a single yttrium atom on free-standing graphene with a V2(555-777) defect was studied in rev-vdW-DF2 on r²SCAN+rVV10 geometries (remark: the same calculation in r2SCAN+rVV10 missed its lab check; an electronic state is unsure), where its E_bind at the most favourable binding site, free-atom reference, positive when bound equals 3.95 eV, its ΔETS for atom permeation, referenced to the gas-phase atom equals 2.18 eV, its energy of the most strongly bound site measured from the adatom state on the pristine sheet equals -2.25 eV and its energy of the penetration transition state referenced to the adatom on the pristine sheet equals 3.87 eV.
Within HSE06+rVV10 on r²SCAN+rVV10 geometries, one W atom on free-standing monolayer 1H-MoS2 with O in place of both S atoms of one column (remark: the same calculation in r2SCAN+rVV10 missed its lab check; a lower state that displaces an atom of the sheet isn't counted) is found to have an E_bind at the most favourable binding site, free-atom reference, positive when bound of 4.87 eV and an energy of the most strongly bound site measured from the adatom state on the pristine sheet of -3.03 eV.
Within r²SCAN+rVV10, single platinum adatom on a suspended pristine graphene membrane (remark: this method missed its lab check) is found to have an E_bind at the most favourable binding site, free-atom reference, positive when bound of 1.75 eV, a ΔETS for atom permeation, referenced to the gas-phase atom of 7.37 eV, an energy relative to bulk Pt at its deepest site of 4.36 eV and a transition-state energy of through-layer migration, bulk platinum as reference of 13.48 eV.
Within PBEsol on rescaled r²SCAN geometries, the Al-P pair (Al on Cu's site and P on Cu's site) in copper (No. 225) (108-site supercell, pair separation 2.71 Å, lattice-site separation 2.53 Å, 4 common host neighbors) (remark: the same calculation in r2SCAN missed its lab check on indium's pairs in Cu and Ag) is found to have a binding energy (positive for attraction) of -0.120 eV.
Within rev-vdW-DF2 on r²SCAN+rVV10 geometries, single Zn atom on free-standing ML h-BN with an B-rich 5-7 tilt grain boundary (B-B bonds, misorientation 21.8°) (remark: the same calculation in r2SCAN+rVV10 missed its lab check) is found to have an E_bind at the most favourable binding site, free-atom reference, positive when bound of 0.15 eV, a ΔETS for atom permeation, referenced to the gas-phase atom of 4.95 eV, an energy of the most strongly bound site measured from the adatom state on the pristine sheet of -0.03 eV and an energy of the penetration transition state referenced to the adatom on the pristine sheet of 5.07 eV.
Within RPBE on rescaled r²SCAN geometries, the Mn-Mn pair (Mn on Co's site) in cobalt (No. 225) (108-site supercell, 4.31 Å apart, on lattice sites 4.30 Å apart, sharing 2 host neighbours, parallel moments) (remark: the same calculation in r2SCAN missed its lab check on indium's pairs in Cu and Ag) is found to have a binding energy (positive for attraction) of -0.033 eV.
one Mo atom on free-standing monolayer 1H-MoSe2 with a vacancy of one Mo and three of its Se neighbours (cut from the upper face) was studied in r²SCAN+rVV10 (remark: this method missed its lab check), where its E_bind at the most favourable binding site, free-atom reference, positive when bound equals 6.43 eV, its energy relative to bulk Mo at its deepest site equals -0.44 eV and its energy of the most strongly bound site measured from the adatom state on the pristine sheet equals -5.47 eV.
an isolated Co atom on unsupported graphene with a divacancy whose rim has 4 C sites occupied by O was studied in HSE06+rVV10 on r²SCAN+rVV10 geometries (remark: the same calculation in r2SCAN+rVV10 missed its lab check), where its E_bind at the most favourable binding site, free-atom reference, positive when bound equals 1.08 eV and its energy of the most strongly bound site measured from the adatom state on the pristine sheet equals -0.81 eV.
single Cd atom on freestanding monolayer 1H-MoSe2 with a V_Mo defect was studied in rev-vdW-DF2 on r²SCAN+rVV10 geometries (remark: the same calculation in r2SCAN+rVV10 missed its lab check), where its E_bind at the most favourable binding site, free-atom reference, positive when bound equals 1.73 eV and its energy of the most strongly bound site measured from the adatom state on the pristine sheet equals -1.56 eV.
The Al-H pair (Al on Ru's site and interstitial H) in ruthenium metal (No. 194) (separated by 4.28 Å, 1 host atom adjacent to both, 6 Ru around H, 96-site supercell) was studied in RPBE on rescaled r²SCAN geometries (remark: not checked against measurements), where its binding energy (positive for attraction) equals -0.004 eV.
single nickel adatom on suspended monolayer HfSe2 (1T polytype) without defects was studied in r²SCAN+rVV10 (remark: this method missed its lab check), where its E_bind at the most favourable binding site, free-atom reference, positive when bound equals 4.00 eV and its energy relative to bulk Ni at its deepest site equals 0.85 eV.
Within r²SCAN+rVV10, one Nb adatom on free-standing monolayer 1H-MoS2 with a 21.8° pentagon/heptagon tilt grain boundary (Mo-Mo bonded) (remark: this method missed its lab check) is found to have an E_bind at the most favourable binding site, free-atom reference, positive when bound of 6.51 eV, a ΔETS for atom permeation, referenced to the gas-phase atom of -5.37 eV, an energy relative to bulk Nb at its deepest site of 0.25 eV, a transition-state energy of through-layer migration, bulk niobium as reference of 1.39 eV, an energy of the most strongly bound site measured from the adatom state on the pristine sheet of -3.85 eV and an energy of the penetration transition state referenced to the adatom on the pristine sheet of -2.71 eV.
lone Ti atom on a free-standing 1H-MoS2 sheet, one layer thick, with Re substituting for one Mo was studied in rev-vdW-DF2 on r²SCAN+rVV10 geometries (remark: the same calculation in r2SCAN+rVV10 missed its lab check; a lower state that displaces an atom of the sheet isn't counted), where its E_bind at the most favourable binding site, free-atom reference, positive when bound equals 3.47 eV and its energy of the most strongly bound site measured from the adatom state on the pristine sheet equals -0.75 eV.
Ru adatom on a free-standing 1H-MoSe2 monolayer with a V_Se2 column vacancy (top and bottom Se of the same column missing) was studied in rev-vdW-DF2 on r²SCAN+rVV10 geometries (remark: the same calculation in r2SCAN+rVV10 missed its lab check), where its E_bind at the most favourable binding site, free-atom reference, positive when bound equals 4.91 eV, its ΔETS for atom permeation, referenced to the gas-phase atom equals -3.75 eV, its energy of the most strongly bound site measured from the adatom state on the pristine sheet equals -2.11 eV and its energy of the penetration transition state referenced to the adatom on the pristine sheet equals -0.94 eV.
Within rev-vdW-DF2 on r²SCAN+rVV10 geometries, lone iridium atom on a free-standing one-layer 1H-MoSe2 membrane with one missing Se atom in the top face (remark: the same calculation in r2SCAN+rVV10 missed its lab check) is found to have an E_bind at the most favourable binding site, free-atom reference, positive when bound of 5.94 eV, a ΔETS for atom permeation, referenced to the gas-phase atom of -2.78 eV, an energy of the most strongly bound site measured from the adatom state on the pristine sheet of -2.78 eV and an energy of the penetration transition state referenced to the adatom on the pristine sheet of 0.38 eV.
one Pd atom on free-standing monolayer h-BN with a 21.8° tilt boundary of pentagons and heptagons, with N-N bonds was studied in rev-vdW-DF2 on r²SCAN+rVV10 geometries (remark: the same calculation in r2SCAN+rVV10 missed its lab check), where its E_bind at the most favourable binding site, free-atom reference, positive when bound equals 1.21 eV, its ΔETS for atom permeation, referenced to the gas-phase atom equals 1.75 eV, its energy of the most strongly bound site measured from the adatom state on the pristine sheet equals -0.10 eV and its energy of the penetration transition state referenced to the adatom on the pristine sheet equals 2.86 eV.
Within rev-vdW-DF2 on r²SCAN+rVV10 geometries, a single Sb atom on free-standing graphene with a one-ring six-atom hole (remark: the same calculation in r2SCAN+rVV10 missed its lab check) is found to have an E_bind at the most favourable binding site, free-atom reference, positive when bound of 6.22 eV and an energy of the most strongly bound site measured from the adatom state on the pristine sheet of -6.04 eV.
Within r²SCAN+rVV10 on rev-vdW-DF2 geometries, one Sb atom on free-standing monolayer 1H-NbS2 with two S vacancies, one in each face and as close as they can be (remark: this method missed its lab check; noisy, as this method makes the sheet falsely magnetic) is found to have an E_bind at the most favourable binding site, free-atom reference, positive when bound of 3.03 eV, a ΔETS for atom permeation, referenced to the gas-phase atom of -1.92 eV, an energy of the most strongly bound site measured from the adatom state on the pristine sheet of -0.74 eV and an energy of the penetration transition state referenced to the adatom on the pristine sheet of 0.37 eV.
Within HSE06+rVV10 on r²SCAN+rVV10 geometries, single indium adatom on suspended monolayer HfSe2 (1T polytype) without defects (remark: the same calculation in r2SCAN+rVV10 missed its lab check) is found to have an E_bind at the most favourable binding site, free-atom reference, positive when bound of 2.19 eV.
Within rev-vdW-DF2 on r²SCAN+rVV10 geometries, single ruthenium atom on free-standing graphene with a C monovacancy under a 6% biaxial tensile strain (remark: the same calculation in r2SCAN+rVV10 missed its lab check) is found to have an E_bind at the most favourable binding site, free-atom reference, positive when bound of 10.23 eV, a ΔETS for atom permeation, referenced to the gas-phase atom of -8.59 eV, an energy of the most strongly bound site measured from the adatom state on the pristine sheet of -7.68 eV and an energy of the penetration transition state referenced to the adatom on the pristine sheet of -6.04 eV.
The O-O pair (O off-centre on a vacant Ni site) in nickel monoaluminide (No. 221) (CsCl structure, 108-atom host supercell) was studied in r2SCAN meta-GGA (remark: not checked against measurements; may include binding to the vacancy beside O; the two sharing one site, which wasn't tried, may be lower; the interaction reaches far, so further shells and periodic images may matter), where its Eb of the most stable configuration found (Eb > 0 for attraction) equals 1.344 eV.
Within RPBE on r²SCAN+rVV10 geometries, one Sr atom on free-standing graphene with a divacancy rebuilt as three pentagons and three heptagons (remark: the same calculation in r2SCAN+rVV10 missed its lab check) is found to have an E_bind at the most favourable binding site, free-atom reference, positive when bound of 2.24 eV, a ΔETS for atom permeation, referenced to the gas-phase atom of 7.17 eV, an energy of the most strongly bound site measured from the adatom state on the pristine sheet of -1.88 eV and an energy of the penetration transition state referenced to the adatom on the pristine sheet of 7.53 eV.
single In atom on freestanding monolayer 1H-MoTe2 with a V_Mo defect was studied in RPBE on r²SCAN+rVV10 geometries (remark: the same calculation in r2SCAN+rVV10 missed its lab check), where its E_bind at the most favourable binding site, free-atom reference, positive when bound equals 2.41 eV, its ΔETS for atom permeation, referenced to the gas-phase atom equals -1.16 eV, its energy of the most strongly bound site measured from the adatom state on the pristine sheet equals -1.81 eV and its energy of the penetration transition state referenced to the adatom on the pristine sheet equals -0.56 eV.
Bi adatom on a free-standing 1H-WS2 monolayer with a V_S2 column vacancy (top and bottom S of the same column missing) was studied in r²SCAN+rVV10 (remark: this method missed its lab check; a lower state that displaces an atom of the sheet isn't counted), where its E_bind at the most favourable binding site, free-atom reference, positive when bound equals 2.26 eV, its energy relative to bulk Bi at its deepest site equals 0.29 eV and its energy of the most strongly bound site measured from the adatom state on the pristine sheet equals -1.98 eV.